Computed values

vdW-DF-cx predicts that moissanite-6H (SiC) (initially P63mc, polymorph 1) (remark: doubtful: it includes the strain energy of another functional's geometry) has an energy relative to the P3m1 structure of -0.22 meV/atom.